{"compound": "cubic TiN", "space_group": "Fm-3m, #225", "system": "adsorbed atomic H on the (100) surface, H adsorbed in the middle of the terrace on unreconstructed vicinal (501), binding to 1 terrace N, 10.5 Å wide terraces, one H every 8.4 Å along the [010] step direction", "method": "PBEsol", "height relative to the unrelaxed terrace [Å]": 1.55, "shortest H-N interatomic distance [Å]": 1.04}